Calculated properties

At the MACE-MPA-0 (machine-learned potential) level, Fe_Ga (site 2 of 2) in Ga2Al3BN6 in R3 (site fraction 1/8) shows a substitutional energy of 1.99 eV.
At the DFT (LDA) level, Ni_Zn (next to 4 Ir and 4 Zn) in TaIrZn2 in F-43m (site fraction 1/16) shows a theoretical energy separation between the highest filled and lowest empty states of 0.000 eV.
According to r2SCAN+rVV10, a (010) slab of NiPS in P21/c (t_film = 10.9 Å) has a WF of 5.45 eV.
According to DFT-r2SCAN, MgZr2 in C2/m has a heat of formation of 0.03 eV atom⁻¹.
According to DFT-r2SCAN, MgZnS2 in Pmn21 has a theoretical energy gap of 3.32 eV.
According to DFT-HSE06, Pb_As in Pd7ZnAs2Te2 in I4/mmm (site fraction 1/4) has an average DOS within approximately ±0.4 eV of the Fermi level of 0.324 states/eV per atom.
According to DFT-PBEsol, the (10-11) surface of Co2NiCu2 in R-3m (6.4 Å film) has a surface formation energy of 2.46 J/m2.
According to DFT-r2SCAN, K substituting for Sr (site 2 of 2) in BaSr2Cu in R3m (1 in 14) has an average DOS within approximately ±0.4 eV of the Fermi level of 0.997 states/eV per atom.
At the MACE-MPA-0 (machine-learned potential) level, Y2Ni6B in Fm-3m (remark: doubtful: the cell is unstable against strain in DFT) shows a bulk modulus K of 126 GPa.
As measured, undoped HfO2 (phase not stated) has a band gap of 5.5 eV (bulk). According to DFT-PBEsol, Co_Hf in cotunnite HfO2 in Pnma (12.5% Co-doped) (remark: doubtful: the cells may be in different spin or electronic states, so their differences needn't come from the stated change) has a theoretical maximum gap around the Fermi energy of 1.594 eV and a theoretical energy separation between the highest filled and lowest empty states of 0.096 eV.
At the EAM (force field) level, Co2Ni2Cu3 in R-3m shows a Hill-averaged shear modulus G_H of 64.56 GPa, a Hill-averaged Young's modulus of 169.2 GPa, a C11 of 267.8 GPa, a C12 of 108.7 GPa, a C13 of 81.12 GPa and a C33 of 265.3 GPa.
At the DFT-PBEsol level, Ni_Co^{×} in Fe2CoNi5 in Pbam (32-atom host supercell, chemical potentials taken from the elemental phases) shows a formation energy E_f of -0.08 eV.